With RPBE on rescaled rev-vdW-DF2 geometries, we obtain for Si out-diffusion at the ferromagnetic Ni(100) surface (1.8 Si·nm⁻², most stable 2.15–4.3 Å subsurface site → most stable surface site) (remark: not checked against measurements; metastable, as a structure with a displaced host atom lies over 1 eV lower; the saddle leads to a state with a displaced host atom; not the effective barrier, as the route passes a lower minimum that would trap the atom) a saddle-point energy relative to the initial site, ZPE not included of 0.12 eV. Calculations on interstitial H near the interface of pseudomorphic Ge on Si(001) (4.1 Å deep in the Si from interface 1, bonds to 2 Si at charge +1 vs. 1 Si at charge -1) with HSE (remark: one site in one model; one charge is only metastable; its depth differs with its charge; this method missed its lab check) yield a defect level (+1/0) above EV of germanium of -0.02 eV, an EC − Et (+1/0, Ge) of 0.46 eV, a defect level (+1/0) above EV of silicon of 0.95 eV, an EC − Et (+1/0, Si) of 0.18 eV, a defect level (+1/-1) above EV of germanium of -0.18 eV and an EC − Et (+1/-1, Ge) of 0.62 eV. With ωB97M-V/SMD//B3LYP-D4, we obtain for SiCN etching by aqueous OH⁻ plus N(CH₃)₄⁺ (cluster Si(CH₂SiH₃)(OH)₂-NHSiH₃, Si-N bond broken) (3 extra explicit H2O, [preassociated etchant] = 1 M, associative mechanism) (remark: this method missed its lab check) a G_rel of the product complex (25 °C, reference: infinitely separated reactants) of -36.6 kJ mol⁻¹. With rev-vdW-DF2, we obtain for MoOCl₃* → MoOCl₂* + Cl* on Mo(110) already carrying 10.7 × 10¹⁴ H adatoms/cm² (surface cell area 1.12 nm²) (remark: this method missed its lab check on clean surfaces' barriers; the barrier may be too low, as DFT didn't follow the whole path) a saddle-point energy with respect to the gaseous reactant of -4.08 eV and a ΔETS relative to the clean surface (gas-phase reference for both) of 1.08 eV. With HSE06-D3(BJ)//r²SCAN+rVV10, we obtain for a neutral N atom on Si's site in Si(111) surface with H termination (1.15 nm² surface cell) (remark: r2SCAN+rVV10 missed its lab check) a segregation energy from the eighth atomic layer to the top atomic layer, with that site's H gone to the gas as ½ H₂ (negative if favourable) of -0.93 eV. Calculations on a Ga atom (in CH4GaO; bonded to O and C, and to 2 O of the surface) of the adsorbed product of the step O-GaMe2* + H2O → O-GaMe(OH)* + CH4 (earlier: GaMe3 binds at O-H and loses Me as CH4) on hydroxylated rutile SnO₂(110) with surface densities of 4.7 terminal and 4.7 bridging OH per nm² (θ = 0.78 nm⁻²) with r²SCAN ΔSCF on r²SCAN+rVV10 geometries (remark: not checked against measurements; the product may have lower forms) yield a Ga 2p3/2 binding energy shift relative to Ga bonded to 3 C in gas-phase trimethylgallium of -0.29 eV, a ground-state (initial-state) contribution to the Ga 2p3/2 binding-energy shift relative to Ga bonded to 3 C in gaseous GaMe3 of 0.47 eV and a final-state (screening) contribution to the Ga 2p3/2 core-level shift relative to Ga bonded to 3 C in gaseous GaMe3 of -0.76 eV. Calculations on the recoil ejection of H3O from the surface of monoclinic HfO₂(1̄11), initially bare, with 10.7 HBr per nm² added (one trajectory at 0 K in a 1.31 nm² cell, H₃O (no covalent bonds to the surface, O 1.57 Å under the highest atom) recoiling as a whole along the outward normal with 6.125 eV) with r²SCAN molecular dynamics yield an Ek of H₃O normal to the surface (t = 6.71 fs) of 5.86 eV, an Ek of H₃O normal to the surface (t = 13.71 fs) of 5.33 eV, an Ek of H₃O normal to the surface (t = 20.67 fs) of 4.99 eV, an Ek of H₃O normal to the surface (t = 27.59 fs) of 4.75 eV, an Ek of H₃O normal to the surface (t = 34.38 fs) of 4.43 eV and an Ek of H₃O normal to the surface (t = 42.41 fs) of 4.02 eV. With RPBE on r²SCAN geometries, we obtain for Ca on Ti's site at the top of the slip by 1/3[-12-10] on (10-10) in Ti (P63/mmc) (remark: not checked against measurements) a segregation energy at the site closest to the fault plane (negative = bound) of -0.406 eV. With DD-PBE0 on HSE06 geometries, we obtain for a pair made of P-site S and a P-site vacancy in InP (charge +1, spin 1/2, about C1 symmetry, nucleus: In with 3 P at 2.56 to 2.60 Å and 1 In at 3.22 Å, with the most spin) (remark: this charge is never the stable one; the isotropic part lacks core polarization) a ¹¹⁵In isotropic hyperfine constant of 1792 MHz and a ¹¹⁵In anisotropic HF coupling A_aniso (A∥ = A_iso + 2A_aniso) of 81.4 MHz. Calculations on Ru migration by the interstitial mechanism in ZrSiO4 (I41/amd) (path: the lowest for long-range travel, charge +1) with r²SCAN (remark: a change of spin could lower the barrier; a rival form or path lies close; the supercell may bias an open shell's anisotropy; not checked against measurements) yield a rate of change of the diffusion barrier with equibiaxial tensile strain in the (001) plane of -104 meV/% and a strain coefficient of the migration energy under uniaxial tension along [100] of -50 meV/%. Calculations on an ordered alloy with Si on 1 of 16 W sites in W (Im-3m) (neutral W15Si cell of symmetry Pm-3m, in tension along [100], other stresses relaxed) with GGA-PBEsol yield a true stress at 1% elongation of 3.56 GPa, a true stress at 2.5% elongation of 8.57 GPa, a true stress at 5% elongation of 15.5 GPa, a true stress at 7.5% elongation of 20.6 GPa, a true stress at 10% elongation of 23.3 GPa and a true stress at 12.5% elongation of 24.6 GPa. With HSE06-D3(BJ)//r²SCAN+rVV10, we obtain for the reaction Li* + F* + H2O(g) → Li(OH)* + HF(g) at a top Li atom (originally bonded to 5 F) on LiF(100) (1.18 nm² surface cell) (remark: not checked against measurements) a reaction energy of the ligand's uptake of 0.93 eV. Calculations on an Al atom (bonded to 4 O at 1.74 to 1.84 Å; 2.1 Å from the defect's centre; 5.0 Å into the amorphous Al2O3 from the interface) at an O vacancy (charge 0; 5.2 Å into the amorphous Al2O3 from the interface) in a stack of amorphous In₃GaZn₂O₈ capped with amorphous Al₂O₃ with r²SCAN ΔSCF on HSE06 geometries (remark: atoms' shifts narrowly missed their lab check; one small model of the interface; the frozen core made Al's shifts 12% off in test molecules) yield an Al 2p chemical shift from the average binding energy in the bulk-like region of the amorphous Al₂O₃ in the absence of the defect of -0.39 eV. Calculations on an O vacancy with added 2 H near the interface of Hf0.5Zr0.5O2/SiO2 on Si(001) (interface 2 (first one between SiO₂ and Hf₀.₅Zr₀.₅O₂), 0.1 Å into a-Hf₀.₅Zr₀.₅O₂) with HSE (remark: one site in one model; its depth differs with its charge) yield a total spin magnetic moment (q = +1) of 1 Bohr magnetons and a largest Hirshfeld atomic magnetic moment, on Si, in charge state +1 of 0.46 Bohr magnetons. With r²SCAN on HSE06 geometries, we obtain for Sc on Al's site next to a vacancy of Al in wurtzite AlN (P63mc) (charge -1, spin 1, about Cs symmetry) a sum of Al atomic spin populations of 0.00 electrons, a sum of N atomic spin populations of 1.99 electrons and a sum of Sc atomic spin populations of 0.01 electrons. Calculations on the hydrolysis of the Si-Si bond in SiH₂(SiH₃)-SiH₃ (a cluster model of silicon) in aqueous solution (no further explicit waters, etchant at 1 mol/L, direct path with no adduct) with DLPNO-CCSD(T)/CBS//B3LYP-D4 plus ωB97M-V/SMD solvation (remark: this method missed its lab check) yield a Gibbs free energy of the reactant complex relative to the separated reactants at 25 °C of 11.9 kJ mol⁻¹, a TS Gibbs energy relative to the separated reactants at 25 °C (Si-O formation, Si-Si rupture, H transfer) of 189.3 kJ mol⁻¹ and a G_rel of the product complex (25 °C, reference: infinitely separated reactants) of -41.0 kJ mol⁻¹. With HSE, we obtain for a pair made of O-site F and Zr-site Ti in monoclinic ZrO₂ (P2₁/c) (charge 0, spin 1/2, on the O site with 3 Zr at a mean 2.09 Å, about C1 symmetry, nucleus: O with 1 Ti at 2.08 Å and 3 Zr at 2.14 to 2.24 Å, 2.08 Å from the atom with the most spin) an isotropic part of the ¹⁷O hyperfine tensor of 1.85 MHz, a ¹⁷O anisotropic hfi parameter (A∥ − a)/2 of -3.15 MHz, a N↑ − N↓ in the atom's Voronoi cell of 0.019 electrons and a net p-electron spin within the atom's projector augmented-wave sphere of 0.004 electrons. With rev-vdW-DF2, we obtain for the reaction Cu(acac)2(g) + Al(CH3)3(g) + 5/2 H2(g) → CuAl(s) + 2 CH3C(O)CHCCH2(g) + 3 CH4(g) + 2 H2O(g) (acac: acetylacetonate) (remark: this method missed its lab check, putting depositions too far uphill) a ΔE_rxn (electronic) of 0.23 eV, a thermodynamic driving force as ΔG of reaction at 200 °C, each gas at 1 bar of -1.48 eV, a thermodynamic driving force as ΔG of reaction at 300 °C, each gas at 1 bar of -1.88 eV and a thermodynamic driving force as ΔG of reaction at 400 °C, each gas at 1 bar of -2.26 eV. With r²SCAN+rVV10, we obtain for Sr:ZrO₂ in the antipolar Pbca phase, 6.25 cation% Sr, with compensating V_O on 3.12% of O sites (Zr₃₀Sr₂O₆₂ SQS supercell, one configuration, matched to the polar phase's (001) plane at -2% biaxial strain, own lowest-energy orientation) a unit-cell volume per cation site of 34.03 Å3 and an average in-plane stress (positive = tensile, negative = compressive) of -2.4 GPa. With r²SCAN + transition-state theory with a kT/h prefactor, we obtain for a C dangling bond (backed by three Si, a C adatom over a second-layer C) near the interface of SiO2 on the polar faces of 4H-SiC (0.5 Å into the amorphous SiO2 from interface 1, the Si face, (0001), of 4H-SiC against SiO2, total charge 0, reaction: among the atoms of C• + H2O, a step that breaks Si-C and O-H and forms C-H) (remark: one path at one site in one model; a more direct path may be much lower; not checked against measurements) a log10 of the ZPE-corrected reverse rate constant in s⁻¹ at 125 °C of -29.3 and a log10 of the ZPE-corrected reverse rate constant in s⁻¹ at 400 °C of -11.8. With HSE06 on r²SCAN+rVV10 geometries, we obtain for (Li, P)-codoped GaN in the rocksalt structure (12.5% and 12.5% of cation sites, respectively) (fully relaxed Ga₃₆Li₆P₆N₄₈ supercell, one special quasi-random structure) (remark: not checked against measurements) a VBM position with the wurtzite VBM as zero, anion-aligned of -0.57 eV and a conduction-band offset relative to the wurtzite phase, aligned at the anions of -0.64 eV. Calculations on the elementary step *NiI → *Ni + *I on the Al-terminated (100) surface of NiAl with r²SCAN+rVV10//rev-vdW-DF2 (remark: the same calculation in rev-vdW-DF2 missed its lab check) yield a forward activation barrier from the adsorbed reactant of 0.39 eV. Calculations on the band of the rock of CH3 bonded to N (mixed with the N-C stretch of CH2 bonded to C and N; rock of CH3 bonded to C; the higher in wavenumber of 2 such; one mode per cell) at the reacting site after the step N-Hf(NH2)(NEtMe)2* + NH3 → N-Hf(NH2)2(NEtMe)* + HNEtMe (earlier: Hf(NEtMe)4 binds at N-H and loses NEtMe as HNEtMe, then NH3 replaces the grafted group's NEtMe with NH2, releasing HNEtMe) on (0001) surface of β-Si₃N₄ bearing 6.0 NH₂ and 6.0 NH per square nanometer (cell area 1.5 nm²) with r²SCAN+rVV10 (remark: the product may have lower forms) yield a contribution of the assigned motion to the band of 41 %. With r²SCAN-D4/SMD//B3LYP-D4 with 12 explicit outer waters, we obtain for the aqueous equilibrium [Sc(C6H5O2)(H2O)6]²⁺ ⇌ [Sc(C6H4O2)(H2O)4]⁺ + 2 H2O + H⁺ (ligand, in any protonation state: catecholate) (remark: the same calculation in ωB97M-V/SMD missed its lab check; the method's mean absolute error on like measurements is 2.6 log units) a −log₁₀ Ka (T = 25 °C) of -5.6.